Calculated properties

Crystal	Symmetry	Theory	Elastic constant (C11) [GPa]	Elastic constant (C12) [GPa]	Elastic constant (C13) [GPa]	Elastic constant (C22) [GPa]	Elastic constant (C23) [GPa]	Elastic constant (C33) [GPa]
ordered Rb0.5Na0.5Li3SiO4	#12	r²SCAN	127	44.7	31.0	147	48.9	126